Computed values

compound & space group & system & functional & strain energy Es [meV atom⁻¹] & average in-plane normal stress (+ tensile, − compressive) [GPa] \\
\hline
titanium molybdenum nitride Ti4MoN5 & C2/m & -3% biaxial strain in the (001) plane, other dimensions held & PET-OMAD-S (machine-learned potential) & 37.55 & -22.92 \\
ordered Sn0.25Si0.75O2 & Immm & -3% biaxial strain in the (010) plane & r2SCAN+D3(BJ)-ATM & 36.99 & -23.80 \\